{"compound": "Co/Si-terminated CoSi2(110) surface covered by a layer of O atoms", "system": "9.9 O atoms/nm²", "method": "rev-vdW-DF2", "remark": "this method missed its lab check on pure metals", "mean adsorption energy per O atom (O taken from gaseous H2O minus H2, negative if exothermic) [eV]": -1.25}